| Formula | Symmetry | Case | Theory | Surface energy σ [J/m2] |
|---|---|---|---|---|
| filled beta-Mn-type Mo3Re2C | - | (211) slab | r2SCAN meta-GGA | 3.0 |
| Pt4Cu3Si | I4/mmm, No. 139 | (116) slab | r2SCAN meta-GGA | 1.7 |
| Ag2In2TeSe3 | C2, No. 5 | (001) slab | r²SCAN+rVV10 | 0.4 |
| Rh2UO6 | P42/mnm | (100) surface | r2SCAN meta-GGA | 1.6 |
| Ti3Ni4Si4 | Immm, No. 71 | (001) slab, NM calculation | r2SCAN meta-GGA | 2.2 |
| CaTlBi2 | P4/mmm, No. 123 | (111) slab | r²SCAN+rVV10 | 0.5 |
| Ti2Ir6B | Fm-3m, No. 225 | (331) slab | r2SCAN meta-GGA | 2.9 |
| CeNi2As2 | P4/nmm | (101) surface | r2SCAN meta-GGA | 1.1 |